Simulation summary

- ScZrC (space group F-43m, no. 216), (100) facet: r²SCAN E_surf 1.45 J m-2
- ScNi₄Ge (space group F-43m, no. 216), (100) facet, spin polarisation off: r²SCAN E_surf 1.80 J m-2
- Lu27In7ZrN35 (space group R3), (10-14) surface: r²SCAN E_surf 1.76 J m-2
- Ga₄As₂O₉ (space group Pbam, no. 55), (010) facet: r²SCAN E_surf 0.55 J m-2
- Ag₂CdGeS₄ (space group Pna2₁, no. 33), (100) facet: r2SCAN+rVV10 E_surf 0.39 J m-2
- InMo₃Re₃Te₆Se₂ (space group R3, no. 146), (01-12) facet: r2SCAN+rVV10 (remark: may be polar) E_surf 0.52 J m-2
- LiGaS2 (space group I-42d), (102) surface: r2SCAN+rVV10 E_surf 0.74 J m-2
- WC-type ZrTe, (10-10) facet: r²SCAN E_surf 1.29 J m-2
- BaAcSiO3N (space group P21/c), (010) surface: r²SCAN E_surf 1.08 J m-2
- BiRuS (space group Pc, no. 7), (11-1) facet: r²SCAN (remark: may be polar) E_surf 0.91 J m-2
- KLiFe2Si4O12 (space group C2/m), (001) surface, another cut: r2SCAN+U (remark: may be polar) E_surf 1.88 J m-2
- V₄AlC₃ MAX phase (space group P6₃/mmc, no. 194), (10-11) facet: r²SCAN E_surf 2.39 J m-2
- GeO2 (space group Pbcn), (101) surface: r²SCAN E_surf 1.46 J m-2
- Ac₃BC₂N (space group Cmcm, no. 63), (010) facet: r²SCAN E_surf 0.74 J m-2
- Pb19SnO20 (space group P4), (100) surface: r²SCAN (remark: perhaps lowered by a distortion) E_surf 0.53 J m-2
- alpha-cristobalite SiO₂ (space group P4₁2₁2, no. 92), (101) facet: r²SCAN E_surf 0.66 J m-2 [measured: SiO2 (amorphous): mean surface energy 0.26 J/m² (siloxane (Si-O-Si) surface)]
- La₄Au₉Ga₂₄ (space group C2/m, no. 12), (110) facet: GGA-PBEsol E_surf 0.84 J m-2
- Na6BiS2 (space group P-3m1), (0001) surface: r2SCAN+rVV10 E_surf 0.31 J m-2
- Co₅Rh₆Ge (space group P-3m1, no. 164), (20-21) facet: r²SCAN E_surf 1.77 J m-2
- tetragonal Fe₂B (space group I4/mcm, no. 140), (310) facet: r²SCAN E_surf 2.98 J m-2
- CaMg₂Se₃ (space group P-3m1, no. 164), (10-11) facet: r2SCAN+rVV10 E_surf 0.69 J m-2
- LuBiO4 (space group P2/c), (111) surface: r²SCAN E_surf 1.05 J m-2
- Ba₈Au₉Bi₉ (space group P6₃mc, no. 186), (11-21) facet: r²SCAN E_surf 0.55 J m-2
- Bi3Al5O12 (space group Ia-3d), (110) surface: r²SCAN (remark: perhaps lowered by a distortion) E_surf 1.87 J m-2
- Lu₅Pd₂Cu₂ (space group I4/mmm, no. 139), (112) facet: r²SCAN E_surf 1.27 J m-2
- NiAuGa (space group P4mm, no. 99), (102) facet, spin polarisation off: r2SCAN+rVV10 E_surf 1.43 J m-2
- TcHg₇GeAs₆P₆ (space group R3, no. 146), (0001) facet: r2SCAN+rVV10 E_surf 0.24 J m-2
- Ba₇Cl₂F₁₂ (space group P-6, no. 174), (11-20) facet: r²SCAN E_surf 0.55 J m-2
- BiMg₆RhSn₁₀O₃₀ (space group Cm, no. 8), (010) facet: r²SCAN E_surf 0.98 J m-2
- Co4Ge (space group R-3m), (11-20) surface: r²SCAN E_surf 1.83 J m-2
- Ni2In-type Zr₂Al, (11-20) facet: r²SCAN E_surf 1.79 J m-2
- Ge₂Ta₉S₆ (space group P-62m, no. 189), (10-10) facet: r²SCAN E_surf 0.74 J m-2